First-principles data

TM predicts that monoclinic O$_2$Sc$_6$Se$_3$Te [C2/m, monoclinic] (remark: doubtful: it includes the strain energy of another functional's geometry) has a Sc$_2$SeTe–Sc$_2$SeO mixing energy (R$\bar{3}$m endmembers as reference) of 159.4 meV/atom.